NaCuMnS2 [P3m1] by r2SCAN+rVV10 → total magnetic moment per atom 0.00 μB per atom
rhombohedral ErTlTe₂ [R-3m] by r2SCAN+rVV10 (remark: 4f moments left out) → total magnetic moment per atom 0.00 μB per atom
C54 TiGe₂ by r2SCAN+rVV10 → total magnetic moment per atom 0.00 μB per atom
rhombohedral CuBiK₂Cl₆ [R3] by r2SCAN+rVV10 → total magnetic moment per atom 0.00 μB per atom